DFT (LDA) predicts that RuPt2 in I4/mmm, #139 (remark: doubtful: it includes the strain energy of another functional's geometry) has an E_form of 0.17 eV per atom.

r2SCAN-L predicts that CuTiSn in P63mc has an electronic density of states near the Fermi level (within about 0.2 eV) of 0.577 states/eV per atom.